Calculated properties

With DFT-r2SCAN, we obtain for monoclinic CrNa₃H₆ [C2/m] a photon energy at which the absorption coefficient reaches 10 μm⁻¹ of 4.286 eV, a reflectance at 589 nm of 9.732 %, an index of refraction n for 589 nm light of 1.907, an imaginary part of the refractive index at 589 nm of 0.000, an index of refraction n for 193 nm light of 1.689 and an imaginary part of the refractive index at 193 nm of 0.955.
With SevenNet-0 (machine-learned potential), we obtain for Ir5Co7 [P3m1] (remark: not the ground state) a mean atomic volume of 13 Å3/atom.
Calculations on hexagonal Al₆TiCo [P6̄m2] (on the lattice of CoCuAl6) with DFT-r2SCAN yield an average distance from each atom to its closest neighbor of 2.407 Å and a mean bond length between the Ti site and its 11 nearest neighbours of 2.650 Å.
With DFT-HSE06, we obtain for trigonal ZnHg₅S₂Te₄ [P3m1] a theoretical bandgap of 0.0 eV.
Calculations on cubic Ru₈Mn₄SbAs₃ [Pm3̄m] with DFT-PBEsol yield a total magnetic moment per atom of 1.0 μ_B/atom.
Calculations on tetragonal ZnFe₃Hf₄ [P4/mmm] with DFT (LDA) (remark: doubtful: it includes the strain energy of another functional's geometry) yield a ΔEf of -0.4 eV atom⁻¹.
In the lab, unstrained GaAgTe2 (chalcopyrite, I-42d) shows a band gap of 1.31 eV (300 K, direct). Calculations on chalcopyrite GaAgTe₂ (+1% biaxial strain in the (001) plane) with MS-PBEl yield a theoretical lowest direct bandgap of 0.415 eV.
Calculations on Cd2SSe [P3m1] with SevenNet-l3i5 (machine-learned potential) yield an elastic modulus C44 of 12.95 GPa, a Poisson's ratio (Voigt–Reuss–Hill average) of 0.364, a longitudinal acoustic velocity (polycrystalline average) of 3.738 km s⁻¹, an isotropic aggregate VS of 1.729 km s⁻¹ and a Debye temperature from elastic constants of 190.8 K.
With DFT-PBEsol, we obtain for B1 BaO (+3% shear strain between [001] and [110]) a strain energy of 2.044 meV per atom and a τ_shear of 1.040 GPa.
Calculations on tetragonal FeRh₅ [P4/mmm] (at 10 GPa) with rMS-RPBEl (remark: not the ground state) yield a total magnetic moment per atom of 0.4 μ_B/atom.
With LAK, we obtain for Cd3STe2 [Imm2] a ΔEf of -0.7 eV atom⁻¹.
Calculations on monoclinic NbHfSe₂Te₂ [C2/m] (+0.5% biaxial strain in the (100) plane) with PBEsol+DMFT yield a largest persistent d-electron local moment in the paramagnet of 0.286 Bohr magnetons, a max. d-shell μ_inst of 1.759 Bohr magnetons and a m*/m_band of 1.153.
With r2SCAN+D3(BJ), we obtain for monoclinic GeIBr₂ [C2/m] (at 1 GPa) a CBM effective mass of 0.86 m_0.
Calculations on triclinic C₆H₁₀Cl₄N₄Pt [P1̄] with r2SCAN+D3(BJ) yield a theoretical lowest direct bandgap of 2.697 eV.
Calculations on trigonal AlGa₂CuO₅ [P3m1] with DFT (LDA) yield a mean density of states in a window of roughly ±0.2 eV centred on EF of 0.396 states/eV per atom.
With DFT-PBEsol, we obtain for rhombohedral Ti₂Hf₃O₁₀ [R3̄m] a ΔEf of -3.3 eV atom⁻¹.